First-principles data

DFT-LDA predicts that Hf2O (Pnnm, orthorhombic) has a near-Fermi-level density of states (DOS, window half-width ≈ 0.4 eV) of 0.387 states/eV per atom.
BEEF-vdW predicts that Pt3Ge2 (Cmcm, orthorhombic) has a near-Fermi-level density of states (DOS, window half-width ≈ 0.4 eV) of 0.393 states/eV per atom.
r2SCAN+SOC predicts that zinc on the aluminum site in AuAl (Pnma, orthorhombic) (dopant: Zn, 12.5%) has a near-Fermi-level density of states (DOS, window half-width ≈ 0.4 eV) of 0.217 states/eV per atom.
mBEEF predicts that a neutral Ta vacancy in TaNi3 (P63/mmc) (24-atom cell) has a near-Fermi-level density of states (DOS, window half-width ≈ 0.4 eV) of 0.491 states/eV per atom.
r2SCAN meta-GGA predicts that a sheet of Cu2Sb2S5 has a near-Fermi-level density of states (DOS, window half-width ≈ 0.4 eV) of 0.541 states/eV per atom.
DFT-LDA predicts that Cd substituting for Cu in Cu2GeTe3 (Imm2) (25% Cd) has a near-Fermi-level density of states (DOS, window half-width ≈ 0.4 eV) of 0.247 states/eV per atom.
r2SCAN meta-GGA predicts that gold on the cobalt site (site 1 of 5) in Fe3Co5 (P3m1, trigonal) (dopant: Au, 5%) has a near-Fermi-level density of states (DOS, window half-width ≈ 0.4 eV) of 0.871 states/eV per atom, a spin polarisation near the Fermi level of -72.88 %, a total spin moment ms of the cell of 67.32 μB and a maximum site-projected spin moment of 2.898 μB.
DFT-LDA predicts that silicon on the gallium site in CaAg3Ga2 (P6/mmm, hexagonal) (1 in every 12 substituted) has a near-Fermi-level density of states (DOS, window half-width ≈ 0.4 eV) of 0.404 states/eV per atom.
HSE06 hybrid DFT gives WAl4 (Cm) a near-Fermi-level density of states (DOS, window half-width ≈ 0.4 eV) of 0.250 states/eV per atom.
DFT (PBEsol) gives germanium on the carbon site (site 2 of 8) in WSi7C8 (Pm, monoclinic) (1 in every 16 substituted) a near-Fermi-level density of states (DOS, window half-width ≈ 0.4 eV) of 0.200 states/eV per atom.
r2SCAN meta-GGA predicts that Zr2NbCN2 (P-3m1, trigonal) has a near-Fermi-level density of states (DOS, window half-width ≈ 0.4 eV) of 0.313 states/eV per atom.
DFT (PBEsol) predicts that Pd8GaTe2 (P-1, triclinic) has a near-Fermi-level density of states (DOS, window half-width ≈ 0.4 eV) of 0.418 states/eV per atom.
DFT (PBEsol) predicts that nickel on the manganese site in Mn2CoB2 (Cmmm, orthorhombic) (dopant: Ni, 25%) has a near-Fermi-level density of states (DOS, window half-width ≈ 0.4 eV) of 0.717 states/eV per atom, a spin polarisation near the Fermi level of -15.98 %, a total spin moment ms of the cell of 8.075 μB and a maximum site-projected spin moment of 1.868 μB.
vdW-DF2 predicts that barium on the cesium site in CsAgCl3 (I4/mmm, tetragonal) (1 in every 6 substituted) has a near-Fermi-level density of states (DOS, window half-width ≈ 0.4 eV) of 0.310 states/eV per atom.
r2SCAN meta-GGA gives a neutral vacant antimony site in CrPt6Sb (P4/mmm, tetragonal) (32 atoms per supercell) a near-Fermi-level density of states (DOS, window half-width ≈ 0.4 eV) of 0.984 states/eV per atom, a spin polarisation near the Fermi level of 38.71 % and a maximum site-projected spin moment of 3.327 μB.
TPSS predicts that Pd substituting for Hf in rock-salt HfC (Fm-3m) (25% Pd) has a near-Fermi-level density of states (DOS, window half-width ≈ 0.4 eV) of 0.485 states/eV per atom.
BEEF-vdW predicts that LaGa2Si2 (P-3m1) has a near-Fermi-level density of states (DOS, window half-width ≈ 0.4 eV) of 0.372 states/eV per atom.
DFT (PBEsol) gives Ag2In3Bi (Fmm2) a near-Fermi-level density of states (DOS, window half-width ≈ 0.4 eV) of 0.405 states/eV per atom.
HSE06 hybrid DFT predicts that Sr5Bi3O (Fmmm, orthorhombic) has a near-Fermi-level density of states (DOS, window half-width ≈ 0.4 eV) of 0.113 states/eV per atom.
DFT (PBEsol) gives Pd5Sn7 (I4mm) a near-Fermi-level density of states (DOS, window half-width ≈ 0.4 eV) of 0.381 states/eV per atom.
r2SCAN+rVV10 predicts that NiSi (Pmmn) has a near-Fermi-level density of states (DOS, window half-width ≈ 0.4 eV) of 0.255 states/eV per atom.
TM predicts that a neutral fluorine interstitial in manganese dioxide (Pnnm, orthorhombic) (24 atoms per supercell) has a near-Fermi-level density of states (DOS, window half-width ≈ 0.4 eV) of 0.147 states/eV per atom, a spin polarisation near the Fermi level of 23.92 %, a total spin moment ms of the cell of 0.997 μB and a maximum site-projected spin moment of 2.580 μB.
TASK gives Ni12AlSi3 (P4/mmm, tetragonal) a near-Fermi-level density of states (DOS, window half-width ≈ 0.4 eV) of 0.780 states/eV per atom.
HSEsol gives a neutral vacant germanium site in ordered W0.75Mo0.25Ge0.5Si1.5 (C2/m, monoclinic) (36 atoms per supercell) a near-Fermi-level density of states (DOS, window half-width ≈ 0.4 eV) of 0.251 states/eV per atom.